Fe3Pt4Cu (space group P4/mmm) / r2SCAN meta-GGA / density: 15.22 g/cm3 / energy relative to the most stable decomposition products: 22 meV/atom / cohesive energy Ec: 5.39 eV per atom / D(EF): 0.59 per eV per atom
RbVO3 (space group Pbcm) / r2SCAN meta-GGA / density: 3.55 g/cm3 / energy relative to the most stable decomposition products: -19 meV/atom / cohesive energy Ec: 5.32 eV per atom